Calculated properties

compound; symmetry; case; functional; remark; result
TaNbO5; Cmmm; -; PBEsol; -; mean electron mass 0.39 m_e
Ga2AlP3; P3m1; -2.4% uniaxial strain along [1-100]; GW (G₀W₀@PBE); -; theoretical band gap 1.9 eV
PdCoSi4; R-3m; at 16 GPa; PBEsol; -; volume 13 Å³/atom
TaGe; P63/mmc; pressure: 4 GPa, input prototype: NiAs; PBE; -; volume 17 Å³/atom
trirutile zinc tantalate; -; -; MACE-MPA-0 (machine-learned potential); -; lowest optical phonon at the zone centre (negative if imaginary) 41.17 cm⁻¹
InGa3Al2P2As4; P1; +2% uniaxial deformation along [100]; PBE; -; hole mass (harmonic mean over directions) 0.163 m_e
TaWS4; -; 2D form, both in-plane lattice constants changed by -3%; PBE; -; "mean distance to the nearest neighbour 2.419 Å; height between the outermost atoms 3.210 Å; shortest distance from Ta to its first shell of neighbours 2.438 Å; longest distance from Ta to its first shell of neighbours 2.456 Å"
GaAl2PAs2; P3m1; -0.75% uniaxial deformation along [0001]; PBE; without LO-TO splitting; top optical phonon 398 cm-1